Calculated properties

crystal & system & functional & remark & result \\
\hline
aqueous-phase H2O2/HCl oxidation of the Si–Si bond in a Si(SiH3)3-SiH3 cluster representing silicon & 3 additional explicit water molecules, 1 M preassociated etchant, single-step oxidation & ωB97M-V/SMD//B3LYP-D4 & this method missed its lab check & effective activation Gibbs energy at 25 °C (maximum rise above the lowest preceding minimum, reactants included) 127.7 kJ/mol; common logarithm of the transition-state theory (TST) rate per bond per second with 1 molar pre-associated etchant at 25 °C -9.6 \\
the reaction CHCHCH* → C2H2* + CH* on Pt(111) & - & RPBE//rev-vdW-DF2 & - & Ea from the adsorbed reactant 1.13 eV \\